Calculations on Pt2Se3 in Cmcm, No. 63 with vdW-DF-cx yield a density of states within about 0.2 eV of the Fermi level of 0.274 states/eV per atom.
With DD-r²SCANH, we obtain for FH7Lu8O8 in R3m, No. 160 (pressurized to 10 GPa) a theoretical smallest direct gap of 5.194 eV.